DFT results

| Crystal | Space group | Case | Functional | Remark | Result | measured |
|---|---|---|---|---|---|---|
| HfVCoSi<sub>2</sub> | I-4m2, no. 119 | - | DFT-PBEsol | - | electronic DOS in a window of about ±0.2 eV centered on the Fermi energy 1.009 states/eV per atom; spin polarization P close to the Fermi level 16.50 %; maximum atom-resolved spin moment 1.438 μB; m<sub>L</sub> (most magnetic element) -0.031 μB | - |
| ordered AlAs<sub>0.8</sub>P<sub>0.2</sub> | I-4, no. 82 | - | PBEsol+D3(BJ) | doubtful | electron effective mass m* 0.36 m_0 | - |
| Mg<sub>2</sub>Cd<sub>2</sub>ZnSe<sub>5</sub> | Imm2, no. 44 | - | r²SCAN-L | - | volume per atom 27 Å^3/atom | - |
| SrNiO3 | P63mc | -0.75% biaxial strain in the (11-20) plane | hybrid DFT (HSE06) | - | computed VBM–CBM gap 3.1 eV | - |
| Cu<sub>9</sub>In<sub>2</sub>Ge | P4/mmm, no. 123 | -1% equibiaxial strain in (110) | HISS+SOC | - | volume per atom 13 Å^3/atom | - |
| A15 Nb<sub>3</sub>Au | - | +3% equibiaxial strain in (111) | hybrid DFT (HSE06) | - | computed VBM–CBM gap 0.0 eV | unstrained Nb3Au (A15, Pm-3n): band gap 0 eV (a metal, no gap) |
| Pd<sub>2</sub>CuSn<sub>4</sub> | C2/m, no. 12 | - | WC | - | electronic DOS in a window of about ±0.2 eV centered on the Fermi energy 0.337 states/eV per atom | - |
| ordered Cs<sub>0.75</sub>Rb<sub>0.25</sub>Cl | Im-3m, no. 229 | - | DFT-PBEsol | - | compression modulus 19 GPa | - |
| Zr<sub>2</sub>BN | Cmcm, no. 63 | - | DFT (r2SCAN) | - | volume per atom 13 Å^3/atom | - |
| orthorhombic Cu<sub>3</sub>Ge | - | uniaxial [010] strain of +2.4%, laterally clamped | DFT-PBEsol | - | electronic DOS in a window of about ±0.2 eV centered on the Fermi energy 0.276 states/eV per atom; strain-induced change in total energy 3.500 meV per atom; uniaxial tensile stress (negative in compression) 4.233 GPa | - |
| Mn<sub>6</sub>Si | R-3m, no. 166 | - | r²SCAN+rVV10 | doubtful: the run may have ended in a false, metastable or unconverged electronic or spin state | magnetic moment per atom 3.1 μ_B/atom | - |
| MoB | I4<sub>1</sub>/amd, no. 141 | +2% [001] uniaxial strain | DFT (r2SCAN) | - | electronic DOS in a window of about ±0.2 eV centered on the Fermi energy 0.322 states/eV per atom; strain-induced change in total energy 5.944 meV per atom; uniaxial tensile stress (negative in compression) 9.138 GPa | - |
| Sn<sub>3</sub>Ge<sub>3</sub>Se<sub>5</sub>Te | P3m1, no. 156 | - | MACE-MPA-0 (machine-learned potential) | - | shear modulus (VRH average) 11.00 GPa; modulus of elasticity (Hill average) 28.98 GPa; C<sub>11</sub> 64.71 GPa; C<sub>12</sub> 21.20 GPa; C<sub>13</sub> 20.99 GPa; C<sub>33</sub> 22.18 GPa | - |
| NaHg<sub>2</sub>GaS<sub>4</sub> | I-42m, no. 121 | +2.25% equibiaxial strain in (001) | DFT (r2SCAN) | - | computed VBM–CBM gap 1.0 eV | - |
| YCoSi<sub>2</sub> | Cmcm, no. 63 | using the LaCoSi<sub>2</sub> cell parameters | DFT (r2SCAN) | - | average distance from each atom to its closest neighbor 2.485 Å; average distance from the Y site to its 15 nearest neighbors 3.183 Å | - |
| MgV<sub>3</sub>N | Pm-3m, no. 221 | - | r²SCAN+SOC | - | magnetic moment per atom 0.5 μ_B/atom | - |
| CdGa2O4 | R3m | - | SevenNet-0 (machine-learned potential) | - | shear modulus (VRH average) 32.36 GPa; modulus of elasticity (Hill average) 90.75 GPa; C<sub>11</sub> 227.8 GPa; C<sub>12</sub> 124.7 GPa; C<sub>13</sub> 108.5 GPa; C<sub>33</sub> 253.3 GPa | - |
| V<sub>3</sub>Ta<sub>5</sub> | P4/mmm, no. 123 | - | PET-OMat-S (machine-learned potential) | - | minimum optical phonon frequency ω<sub>min</sub> at the Γ point (imaginary modes negative) 29.83 1/cm | - |
| Ge<sub>3</sub>Cl<sub>8</sub> | F-43c, no. 219 | external pressure of 4 GPa | evGW0@r²SCAN | - | computed E<sub>g</sub>^dir 6.713 eV | - |
| MnFe3In4 | P4/mmm | - | MACE-MPA-0 (machine-learned potential) | - | compression modulus 91 GPa | - |
| Rb3SiTe3 | C2/m | - | DFT (r2SCAN) | - | electron effective mass m* 0.55 m_0 | - |
| BaYFeNiO5 | P4mm | - | N12-SX | doubtful | computed VBM–CBM gap 0.0 eV | - |
| AgGaSe2O8 | C2/m | - | TPSS | doubtful | harmonic average of the effective mass of holes over crystal directions 3.753 m_0 | - |
| CdGeO3 | R-3c | at 20 GPa | DFT (LDA) | - | electron effective mass m* 0.22 m_0 | - |